Simulation summary

An inhibitor layer of trichloro(propyl)silane (bound by Si(nPr)Cl3 + H* → SiC3H7Cl2* + HCl) on amorphous SiO₂ with 4.1×10¹⁴ OH/cm² (1.45 nm² supercell, coverage of 0.7 molecules/nm²) was studied in r²SCAN+rVV10 (remark: one patch of a glass that a learned potential made; the slab has a lower form; this layer may not form), where its ⟨d(Si–O)⟩ for bonds to the surface equals 1.61 Å, its average Bader partial charge of the largest surface-bound fragment of a molecule equals 0.87 e and its change in the cell's dipole moment from the uninhibited surface (positive if its positive end points outward) equals -0.05 e Å.
A full inhibitor layer of dichlorodimethylsilane (bound by SiMe2Cl2 + H* → SiC2H6Cl* + HCl) on amorphous Al₂O₃ with 7.2×10¹⁴ OH/cm² (1.11 nm² supercell, coverage of 3.6 molecules/nm²) was studied in r²SCAN+rVV10 (remark: one patch of a glass that a learned potential made; the slab has a lower form), where its ⟨d(Si–O)⟩ for bonds to the surface equals 1.61 Å, its average Bader partial charge of the largest surface-bound fragment of a molecule equals 0.83 e and its change in the cell's dipole moment from the uninhibited surface (positive if its positive end points outward) equals -0.10 e Å.
A full inhibitor layer of trichloro(propyl)silane (bound by Si(nPr)Cl3 + H* → SiC3H7Cl2* + HCl) on amorphous HfO₂ with 6.7×10¹⁴ OH/cm² (1.19 nm² supercell, coverage of 2.5 molecules/nm²) was studied in r²SCAN+rVV10 (remark: one patch of a glass that a learned potential made), where its ⟨d(Si–O)⟩ for bonds to the surface equals 1.61 Å, its ⟨d(Cl–Hf)⟩ for bonds to the surface equals 3.03 Å, its average Bader partial charge of the largest surface-bound fragment of a molecule equals 0.82 e and its change in the cell's dipole moment from the uninhibited surface (positive if its positive end points outward) equals -0.22 e Å.